First-principles data

- NbC in #225, vacancy-assisted silicon migration, on Nb's site, paired with a vacancy of Nb: RPBE on r²SCAN geometries (remark: not checked against measurements; the ideal crystal is unstable in this method; activation energies built on it missed their lab check) activation energy for migration in three dimensions 3.69 eV, maximum saddle-point energy of the dopant-moving jumps, with the lowest dopant–vacancy pair as zero 1.23 eV
- zinc-blende GaP in F-43m, Mo migration by the interstitial mechanism, path: the lowest for long-range travel, charge 0: GGA-PBEsol (remark: a change of spin could lower the barrier; not checked against measurements) migration barrier 2.13 eV, activation volume for migration (positive when the barrier increases with pressure) 17.1 Å3, strain derivative of the migration barrier for biaxial strain in the (001) plane (tensile positive), minimum over orientations -121 meV/%, strain derivative of the migration barrier for biaxial strain in the (001) plane (tensile positive), maximum over orientations -60 meV/%, lower limit over orientations of the slope of hopping barrier versus tensile strain, uniaxial loading along [110] -83 meV/%, upper limit over orientations of the slope of hopping barrier versus tensile strain, uniaxial loading along [110] -3 meV/%
- diffusion of the pair of substitutional S and a vacancy on Cu sites in bulk θ-CuAl2: GGA-PBEsol (remark: the same calculation in r2SCAN missed its lab check; the defect's lowest form includes an antisite, and might come apart; a path might leave an antisite behind) migration energy 1.19 eV
- diffusion of the pair of substitutional S and a vacancy on Al sites along the Σ3 (111)[1-10] symmetric tilt grain boundary in CsCl-type RuAl: RPBE (remark: not checked against measurements; a path might leave an antisite behind; a lower path may exist) Em along [1-10] 1.89 eV, Em along [11-2] 1.89 eV
- W2C in #162, vacancy-assisted manganese migration, on W's site, paired with a vacancy of W: r²SCAN (remark: not checked against measurements; a lower path may be missing; activation energies built on it missed their lab check) Em along [001] 2.74 eV, upper limit on the migration energy for diffusion in all three dimensions 2.94 eV, maximum saddle-point energy of the dopant-moving jumps, with the lowest dopant–vacancy pair as zero 1.39 eV
- ZrB2 in P6/mmm, Ta migration by the vacancy mechanism, on Zr's site, paired with a vacancy of Zr: RPBE on r²SCAN geometries (remark: not checked against measurements; activation energies built on it missed their lab check) in-plane migration barrier, (001) plane 6.74 eV, upper limit on the migration energy for diffusion in all three dimensions 8.01 eV, maximum saddle-point energy of the dopant-moving jumps, with the lowest dopant–vacancy pair as zero 6.74 eV
- wurtzite BeO, diffusion of oxygen-site chlorine via oxygen vacancies, path: the lowest for long-range travel within one plane, charge +1: HSE (remark: not checked against measurements) migration barrier 5.12 eV
- ZrC in #225, vacancy-assisted yttrium migration, on Zr's site, paired with a vacancy of Zr: RPBE on r²SCAN geometries (remark: not checked against measurements; a lower path may be missing; activation energies built on it missed their lab check) activation energy for migration in three dimensions 4.77 eV, maximum saddle-point energy of the dopant-moving jumps, with the lowest dopant–vacancy pair as zero 3.49 eV
- diffusion of the Si vacancy along the (112)[1-10] symmetric tilt grain boundary in C11b WSi2: RPBE (remark: not checked against measurements) Em along [1-10] 1.23 eV, Em along [11-1] 1.83 eV, minimum migration barrier over directions, relative to the bulk value 0.61 eV, migration barrier in the easiest direction minus the bulk's, plus the segregation energy -0.55 eV
- PtAl2 in #225, vacancy-assisted osmium migration, on Al's site, paired with a vacancy of Al: RPBE on r²SCAN geometries (remark: not checked against measurements; activation energies built on it missed their lab check) activation energy for migration in three dimensions 2.41 eV, maximum saddle-point energy of the dopant-moving jumps, with the lowest dopant–vacancy pair as zero 2.41 eV
- ScAl in #221, vacancy-assisted tantalum migration, on Sc's site, paired with a vacancy of Sc: r²SCAN (remark: not checked against measurements; activation energies built on it missed their lab check) activation energy for migration in three dimensions 1.89 eV, maximum saddle-point energy of the dopant-moving jumps, with the lowest dopant–vacancy pair as zero 1.89 eV
- diffusion of the pair of substitutional As and a vacancy on Si sites in bulk MnP-type NiSi: RPBE (remark: not checked against measurements) migration energy 1.39 eV
- Mo3Al in #223, molybdenum vacancy migration, self-diffusion: r²SCAN (remark: not checked against measurements; an upper bound; activation energies built on it missed their lab check) activation energy for migration in three dimensions 3.52 eV
- diffusion of the pair of substitutional Ge and a vacancy on Si sites along the Σ13 (510)[001] symmetric tilt grain boundary in diamond-cubic Si, charge 0: r²SCAN (remark: not checked against measurements) Em along [001] 2.21 eV, Em along [1-50] 2.32 eV, minimum migration barrier over directions, relative to the bulk value 1.69 eV, migration barrier in the easiest direction minus the bulk's, plus the segregation energy 0.16 eV
- Ni2Al3 in P-3m1, Zn migration by the vacancy mechanism, on Ni's site, paired with a vacancy of Ni: PBEsol on r²SCAN geometries (remark: not checked against measurements; an upper bound; activation energies built on it missed their lab check) in-plane migration barrier, (001) plane 2.84 eV, upper limit on the migration energy for diffusion in all three dimensions 2.88 eV, maximum saddle-point energy of the dopant-moving jumps, with the lowest dopant–vacancy pair as zero 1.51 eV
- Hf in #194, interstitial silicon diffusion: r²SCAN (remark: not checked against measurements; activation energies built on it missed their lab check) in-plane migration barrier, (001) plane 1.02 eV, activation energy for migration in three dimensions 1.41 eV
- TiTaN2 in #141, diffusion of nitrogen-site gallium via nitrogen vacancies, an ordered alloy: PBEsol on r²SCAN geometries (remark: not checked against measurements; activation energies built on it missed their lab check) in-plane migration barrier, (001) plane 2.83 eV, upper limit on the migration energy for diffusion in all three dimensions 2.93 eV, maximum saddle-point energy of the dopant-moving jumps, with the lowest dopant–vacancy pair as zero 2.93 eV
- TiAlN2 in #141, interstitial gallium diffusion, an ordered alloy: PBEsol on r²SCAN geometries (remark: not checked against measurements; a lower, disordered structure isn't counted) Em along [001] 0.69 eV, activation energy for migration in three dimensions 0.87 eV, dissolution energy of Ga at the rate-limiting saddle point (reference: bulk gallium) 11.37 eV
- diffusion of the interstitial O along the coincidence interface of Si-terminated CoSi2(111) with Ta-terminated WC-type TaN(0001), matched at 7:12 surface cells, rotated by 10.9°, TaN strained by -2.2% and -2.2%: RPBE (remark: the same calculation in r2SCAN missed its lab check; an idealized interface) Em along [-101] 1.76 eV, Em along [1-21] 1.76 eV, minimum migration barrier over directions, relative to the bulk value 0.88 eV, migration barrier in the easiest direction minus the bulk's, plus the segregation energy -0.60 eV
- TaN in P-62m, Be migration by the interstitial mechanism: RPBE on r²SCAN geometries (remark: not checked against measurements) Em along [001] 0.95 eV, activation energy for migration in three dimensions 1.97 eV
- TiSi2 in #63, vacancy-assisted antimony migration, on Si's site, paired with a vacancy of Si, axes a < c < b: RPBE on r²SCAN geometries (remark: not checked against measurements; activation energies built on it missed their lab check) in-plane migration barrier, (010) plane 1.10 eV, upper limit on the migration energy for diffusion in all three dimensions 2.45 eV, maximum saddle-point energy of the dopant-moving jumps, with the lowest dopant–vacancy pair as zero 0.70 eV
- RuSi in #221, interstitial germanium diffusion: optB86b-vdW on r²SCAN geometries (remark: not checked against measurements) in-plane migration barrier, (100) plane 0.76 eV, activation energy for migration in three dimensions 0.76 eV, dissolution energy of Ge at the rate-limiting saddle point (reference: bulk germanium) 7.72 eV, true interstitial energy above the ground-state configuration on a host lattice site 0.57 eV, activation energy for migration as a true interstitial, with no stop on a host atom's site 0.47 eV
- NiAl in #221, vacancy-assisted silicon migration, starting from Si on Ni's site and a vacancy of Ni, whose lowest pair has Si moved to Al's site: PBEsol on r²SCAN geometries (remark: not checked against measurements; an upper bound; activation energies built on it missed their lab check) activation energy for migration in three dimensions 2.06 eV, maximum saddle-point energy of the dopant-moving jumps, with the lowest dopant–vacancy pair as zero 1.04 eV
- isolated Mo adatom on C11b-phase MoSi2(101) with Si surface termination, ideal cut, lowest-energy termination: GGA-PBEsol (remark: the same calculation in r2SCAN missed its lab check on pure metals' adatoms; this ideal face wouldn't be stable in equilibrium) migration barrier parallel to [010] 0.95 eV